First-principles data

[r2SCAN+rVV10] clean (2×2)-reconstructed GaN(0001) with gallium adatoms, reaction GeH4(g) → GeH3* + H* (dissociative adsorption; GeH3 goes to the Ga rest atom and H to the Ga adatom) at an adatom and the nearest rest atom (bare Ga and bare Ga), surface cell area 1.05 nm²: transition-state interatomic distance of the Ge–Ga bond made in the reaction = 2.72 angstrom, transition-state interatomic distance of the H–Ga bond made in the reaction = 2.14 angstrom, transition-state interatomic distance of the Ge–H bond broken in the reaction = 1.75 angstrom, lower bound on the imaginary frequency of the transition state = 566 cm⁻¹